Calculated properties

| compound | system | method | remark | ΔE$_{f}$ (vs. H$_{2}$(g)) [eV] | adsorption energy relative to that on the clean surface (positive = destabilized) [eV] |
|---|---|---|---|---|---|
| H adatom on the Ru(0001) surface with an initial NH areal density of 5.9 nm⁻² | 1.02 nm² cell | RPBE//rev-vdW-DF2 | the same calculation in rev-vdW-DF2 missed its lab check on clean surfaces | -0.44 | 0.03 |